Simulation summary

At the AM05 level, Ag2CuNbO4 in #187 (remark: doubtful) shows a D(E) averaged from about 0.2 eV below to about 0.2 eV above EF of 0.303 states/eV per atom.